Calculated properties

tetragonal TiSrO3, Mg substituting for Ti complexed with Nb substituting for Ti, charge -1 | DFT (r2SCAN) | Ti Bader charge (mean of 2 atoms, 4.3 Å from defect centre) 2.27 e | Sr Bader charge (mean of 3 atoms, 4.7 Å from defect centre) 1.62 e | Bader charge of one Ti atom 5.8 Å from the defect center 2.28 e